Simulation summary

We ran SevenNet-0+D3(BJ) (machine-learned potential) on triclinic AgAuBr2Cl2 (P-1) and found that its E_f is -0.45 eV atom⁻¹.

We ran DFT-LDA on Pb5S4Se (C2/m) and found that its E_f is -0.59 eV atom⁻¹.